Simulation summary

When Nb3Al2 (P4/mbm) is calculated with DFT (PBEsol), the density of states within about 0.2 eV of the Fermi level is 0.402 states/eV per atom.
When carbon dioxide (CO2) (P4_2/mnm) is calculated with LAK (remark: doubtful), the hole mass (harmonic mean over directions) is 2.922 m_e.